Calculated properties

| compound | symmetry | system | method | remark | surface energy [J/m²] |
|---|---|---|---|---|---|
| hexagonal palladium monotelluride(20-21) slab | - | - | r²SCAN | - | 0.47 |
| Pb4Bi3 intermetallic | P63/m | (21-32) slab | r2SCAN+rVV10 | - | 0.47 |
| potassium lead antimonide KPbSb | Pnma | (103) slab | r²SCAN | may be polar | 0.26 |
| tin antimonide Sn2Sb | R-3m | (0001) slab | r2SCAN+rVV10 | - | 0.24 |
| CuSi4O8N2Cl(001) slab | P21/m | - | r2SCAN+rVV10 | - | 0.11 |
| TaKSb2O6(210) slab | Pa-3 | - | r²SCAN | - | 0.75 |
| copper zinc sulfide Cu2ZnS6 | Pnnm | (100) slab | r2SCAN+rVV10 | - | 0.63 |
| Cd4Te3S | P3m1 | (10-10) surface | r²SCAN | - | 0.22 |
| stannite GaZn2CuSe4(102) slab | I-42m | - | r²SCAN | - | 0.45 |
| NaGe2Br5(31-2) slab | C2 | - | r2SCAN+rVV10 | - | 0.19 |
| gold indium antimonide Au2InSb | Pm | (001) slab | r²SCAN | - | 0.45 |
| UBiBaKO7(013) slab | Imma | - | r²SCAN | may be polar | 0.89 |
| ZrGe | Pnma | (211) surface | r²SCAN | - | 1.49 |
| FeGa2Al intermetallic | P-421m | (212) slab, NSP calculation | r²SCAN | may be polar | 1.68 |
| IrMgSrBaO6(311) slab | F-43m | - | r²SCAN | may be polar | 1.34 |
| nitrogen trifluoride(210) slab | P213 | - | r2SCAN+rVV10 | - | 0.08 |
| ScCuBe4 intermetallic | Cmmm | (001) slab | PBEsol | - | 2.37 |
| CdCsIBr2(201) slab | P4/mmm | - | r²SCAN | perhaps lowered by a distortion | 0.13 |
| Sr5BiS2F9 | P4mm | (001) surface | r2SCAN+rVV10 | - | 0.43 |
| yttrium scandium zirconium nitride YScZr2N4 | P4/mmm | (110) slab | r²SCAN | - | 1.36 |
| Nb2Zr2Ba3KO12(110) slab | P-4m2 | - | r²SCAN | - | 1.14 |
| Bi2Ta3Te5 | I-43m | (100) surface | r2SCAN+rVV10 | - | 1.17 |
| potassium vanadium chloride KVCl6 | C2/c | (10-1) slab | r²SCAN | - | 0.07 |
| Nb4CAs3(20-21) slab | P63/mmc | - | r²SCAN | - | 2.14 |
| ordered Cs2Te1.5S1.5(010) slab | P1 | - | r²SCAN | - | 0.16 |
| MgBeTe2 | Pna21 | (010) surface | r²SCAN | - | 0.33 |
| strontium gallium germanide Sr4Ga8Ge15 | R3 | (10-11) slab | r2SCAN+rVV10 | may be polar | 0.98 |
| Pd2Be17 intermetallic | P-6m2 | (20-23) slab | r²SCAN | - | 1.86 |
| beryllium gallium oxide BeGa2O4 | P21/m | (001) slab | r²SCAN | - | 0.91 |
| Ta5Nb4Ni28 intermetallic | C2/m | (203) slab, NSP calculation | r²SCAN | - | 2.87 |
| sodium thallium sulfide NaTlS | Pnma | (001) slab | PBEsol | - | 0.21 |
| Sr3SiO5 | P4/ncc | (111) surface | r²SCAN | - | 1.11 |